{"formula": "bixbyite In2O3", "sg": "#206", "case": "Si-O pair (Si_In–O_i), charge 0, spin 1/2, on the In site with 6 O at a mean 2.19 Å, about C1 symmetry, nucleus: O with 1 Si at 1.68 Å and 3 In at 2.15 to 2.36 Å, 4.56 Å from the atom with the most spin", "xc": "DD-PBE0 on HSE06 geometries", "remark": "this charge is never the stable one", "¹⁷O isotropic hyperfine coupling constant [MHz]": -9.18, "b(¹⁷O) in A∥ = a + 2b [MHz]": -4.01, "oxygen-17 quadrupole coupling constant (QCC) [MHz]": -2.21, "integrated spin magnetization in the atom's Voronoi volume [electrons]": 0.022}
{"formula": "polar dissociation of an isolated ReO3F molecule to ReO3⁺ and F⁻ by electron impact", "xc": "CCSD(T)//ωB97X-D3(BJ)", "remark": "not checked against measurements; some of this molecule's thresholds have a large triples correction", "0 K thermochemical threshold energy [eV]": 12.44}
{"formula": "clean Cu(111)", "case": "reaction MoO2Cl* → MoO2* + Cl* (further dissociation; following MoO2Cl2 → MoO2Cl* + Cl*; the grafted Mo is bonded to three Cu of the surface), 0.88 nm² cell", "xc": "rev-vdW-DF2//r2SCAN+rVV10", "remark": "not checked against measurements", "ΔE‡ [eV]": 1.16, "Ea,rev [eV]": 0.29}
{"formula": "monoclinic HfO2", "sg": "P21/c", "case": "C on O's site next to Si on Hf's site, charge +2, on the O site with 3 Hf at 2.04 to 2.14 Å", "xc": "r2SCAN", "net Bader charge of one oxygen atom located 2.8 Å from the centre of the defect [e]": -1.46, "average net Bader charge of 2 oxygen atoms at a distance of 3.1 Å from the defect centre [e]": -1.31, "net Bader charge of one hafnium atom located 3.4 Å from the centre of the defect [e]": 2.62, "average net Bader charge of 2 oxygen atoms at a distance of 3.4 Å from the defect centre [e]": -1.32, "net Bader charge of one oxygen atom located 3.5 Å from the centre of the defect [e]": -1.37, "net Bader charge of one oxygen atom located 4.2 Å from the centre of the defect [e]": -1.30}